Bi<sub>3</sub>Mg<sub>2</sub>Br<sub>4</sub> (space group P3), ion: Br, by: vacancy, directions: 1 by a learned potential (on structures that it relaxed and DFT didn't) => migration barrier for Br by vacancies along the easiest path, by a learned potential 0.87 eV
Cu<sub>3</sub>O<sub>4</sub>(0 0 1) surface (space group C2/c) by r²SCAN+U+rVV10 => ionization energy 6.78 eV
Cs<sub>3</sub>Pd<sub>6</sub>In<sub>2</sub>Sn<sub>4</sub> (space group P-3m1) by r²SCAN+rVV10 => magnetic moment 0.00 μB per atom
SrLa<sub>2</sub>Cu<sub>2</sub>O<sub>7</sub> (space group I4mm), neutral point defect Vac<sub>O</sub> by r2SCAN => change of the net moment by a vacancy 0.04 μB